Computed values

the reaction [CH3][N]1[Si]2[N]([CH3])[C]12[CH3]* → cyclo[C(CH3)(NCH3)N(CH3)Si]* on Ru(10-11) by r²SCAN+rVV10//rev-vdW-DF2 (remark: not checked against measurements; a bond is so stretched that an adsorbate may be little more than its pieces; a pose with a barely broken bond is lower) => reaction energy with each species adsorbed separately -0.31 eV
MoCl₅* + Al* → MoCl₄* + AlCl* step on the (110) surface of Mo by optB88-vdW//rev-vdW-DF2 (remark: this method puts whole depositions too far uphill) => reaction energy with each species adsorbed separately -1.11 eV
surface dissociation step CH₃CH* + * → CH₂CH* + H* on Al/Ni-terminated NiAl(110) by r²SCAN+rVV10//rev-vdW-DF2 (remark: not checked against measurements) => reaction energy with each species adsorbed separately -0.21 eV
methylated amorphous SiO₂ with 2.8 Si-CH₃/nm² and 1.4 OH/nm² (model of SiOCH), reaction [C4H12NSi]* + Ru(cymene)(chd) → [C4H12NSi]Ru(cymene)* + chd (Ru(cymene)(chd) = (1,3-cyclohexadiene)(p-cymene)ruthenium) at a full inhibitor layer of bis(dimethylamino)dimethylsilane (bound by SiMe2(NMe2)2 + H* → SiC4H12N* + C2H7N; 0.7 per nm²), slab cell with a surface area of 1.45 nm² by r²SCAN+rVV10 (remark: not checked against measurements; one patch of a glass that a learned potential made; the slab may have a lower form) => net reaction energy with reactants and products at infinite separation 2.22 eV
surface reaction hfac(ads) → CF₃C(O)CC(CF₃)O(ads) + H(ads) on Rh(111), hfac: hexafluoroacetylacetonate by RPBE//rev-vdW-DF2 (remark: not checked against measurements) => reaction energy with each species adsorbed separately -0.14 eV
clean (110) facet of W, reaction HfCl4 → HfCl3* + Cl* at a full inhibitor layer of (dimethylamino)trimethylsilane (bound by SiMe3(NMe2) → SiC5H14N* + ½ H2; 2.0 per nm²), slab cell with a surface area of 1.48 nm² by r²SCAN+rVV10 (remark: not checked against measurements; the inhibitors move aside, over an unknown barrier) => reaction energy with the products still adsorbed, referenced to the separated reactants -1.70 eV
bare Cu(111), reaction Hf(MeCp)2Me(OMe) → Hf(MeCp)2(OMe)* + Me* (Hf(MeCp)2Me(OMe) = methoxo(methyl)bis(methylcyclopentadienyl)hafnium), 1.48 nm² cell by optB88-vdW//r²SCAN+rVV10 (remark: not checked against measurements) => reaction energy with the products still adsorbed, referenced to the separated reactants -0.75 eV
SiBrI₂* → SiBrI* + I* on C49 TiSi₂(021) (Si-terminated, a < c < b setting) by r²SCAN+rVV10//rev-vdW-DF2 (remark: not checked against measurements; the surface itself rearranges; an adsorbate has partly split) => reaction energy with each species adsorbed separately -0.64 eV
the reaction CH2CHCH* → CH2CHC* + H* on Ir(111) by optB88-vdW//rev-vdW-DF2 (remark: not checked against measurements) => reaction energy with each species adsorbed separately -0.16 eV